transition-state theory on optB88-vdW//r²SCAN+rVV10 run on a-HfO2 with a surface OH coverage of 6.7 per nm², reaction O-H* + Hf(NMe2)4 → O-Hf(NMe2)3* + HNMe2 (Hf(NMe2)4 = tetrakis(dimethylamido)hafnium) at a full inhibitor layer of (3-aminopropyl)triethoxysilane (bound by APTES + H* → SiC7H18NO2* + C2H6O; 1.7 per nm²), less one molecule per cell,, at a gas pressure of 10 Pa, in a 1.19 nm² simulation cell (remark: not checked against measurements; one patch of a glass that a learned potential made; the reference layer relaxed to a lower form; with estimated vibrations) finished: log10 of the net turnover frequency in s⁻¹ at 150 °C, neglecting competing reactions = 4.1, log10 of the net turnover frequency in s⁻¹ at 250 °C, neglecting competing reactions = 4.1, log10 of the net turnover frequency in s⁻¹ at 350 °C, neglecting competing reactions = 4.0
transition-state theory on optB88-vdW//r²SCAN+rVV10 run on bare tungsten(110), reaction Mo(NMe2)4 → C8H23MoN4* + H* (by C-H scission; Mo(NMe2)4 = tetrakis(dimethylamido)molybdenum) at a full inhibitor layer of butanethiol (bound by BuSH → C4H9S* + ½ H2; 6.1 per nm²), less one molecule per cell,, at a gas pressure of 10 Pa, in a 1.48 nm² simulation cell (remark: not checked against measurements; from a constrained structure, not a true saddle; the final products' energy is unknown; the reference layer relaxed to a lower form; with estimated vibrations) finished: log10 of the net turnover frequency in s⁻¹ at 150 °C, neglecting competing reactions = -49.4, log10 of the net turnover frequency in s⁻¹ at 250 °C, neglecting competing reactions = -41.2, log10 of the net turnover frequency in s⁻¹ at 350 °C, neglecting competing reactions = -35.5
transition-state theory on optB88-vdW//r²SCAN+rVV10 run on bare ruthenium(0001), reaction Ru(tmm)(CO)3 → C7H5O3Ru* + H* (by C-H scission; Ru(tmm)(CO)3 = tricarbonyl(trimethylenemethane)ruthenium) at a full inhibitor layer of imidazole (bound by imidazole → C3H3N2* + ½ H2; 4.4 per nm²), less one molecule per cell,, at a gas pressure of 10 Pa, in a 1.57 nm² simulation cell (remark: not checked against measurements; assumes that the H is carried off; the top may be a constrained point on the way into the layer; with estimated vibrations) finished: log10 of the net turnover frequency in s⁻¹ at 150 °C, neglecting competing reactions = -0.5, log10 of the net turnover frequency in s⁻¹ at 250 °C, neglecting competing reactions = -0.7, log10 of the net turnover frequency in s⁻¹ at 350 °C, neglecting competing reactions = -0.7
transition-state theory on optB88-vdW//r²SCAN+rVV10 run on bare Cu(111), reaction [C4H9S]* + SiH(NMe2)3 → NMe2* + [C4H9S]SiH(NMe2)2 (SiH(NMe2)3 = tris(dimethylamino)silane) at a full inhibitor layer of butanethiol (bound by BuSH → C4H9S* + ½ H2; 6.1 per nm²), 1.48 nm² cell, gas at 10 Pa (remark: not checked against measurements; a surface atom is drawn up, over an unknown barrier; an inhibitor lifts off the surface, over an unknown barrier; from a constrained structure, not a true saddle; the final products' energy is unknown; with estimated vibrations) finished: log10 of the net turnover frequency in s⁻¹ at 150 °C, neglecting competing reactions = -51.3, log10 of the net turnover frequency in s⁻¹ at 250 °C, neglecting competing reactions = -41.9, log10 of the net turnover frequency in s⁻¹ at 350 °C, neglecting competing reactions = -35.5
transition-state theory on HSE06-D3(BJ)//r²SCAN+rVV10 run on methylated amorphous SiO2 as a model for SiOCH, with 2.8 Si–CH3 nm⁻² and 1.4 OH nm⁻², reaction O-H* + NiCp2 → O-Ni(C5H5)* + CpH (NiCp2 = bis(cyclopentadienyl)nickel), at a gas pressure of 10 Pa, in a 1.45 nm² simulation cell (remark: r2SCAN+rVV10 missed its lab check on sticking probabilities; one patch of a glass that a learned potential made; the slab may have a lower form) finished: log10 of the net turnover frequency in s⁻¹ at 150 °C, neglecting competing reactions = -2.3, log10 of the net turnover frequency in s⁻¹ at 250 °C, neglecting competing reactions = -1.9, log10 of the net turnover frequency in s⁻¹ at 350 °C, neglecting competing reactions = -1.7, log10 of the net turnover frequency in s⁻¹ at 450 °C, neglecting competing reactions = -1.5
transition-state theory on r²SCAN+rVV10 run on bare (100) face of TiN, reaction Ru(EtCp)(NC4H4) → C11H12NRu* + H* (by C-H scission, on the surface's metal atoms; Ru(EtCp)(NC4H4) = (ethylcyclopentadienyl)(pyrrolyl)ruthenium), at a gas pressure of 10 Pa, in a 1.16 nm² simulation cell (remark: this method missed its lab check on sticking probabilities; a lower, reacted state exists; a structure isn't fully relaxed; assumes that the H is carried off) finished: log10 of the net turnover frequency in s⁻¹ at 150 °C, neglecting competing reactions = -9.9, log10 of the net turnover frequency in s⁻¹ at 250 °C, neglecting competing reactions = -5.5, log10 of the net turnover frequency in s⁻¹ at 350 °C, neglecting competing reactions = -2.4, log10 of the net turnover frequency in s⁻¹ at 450 °C, neglecting competing reactions = -0.2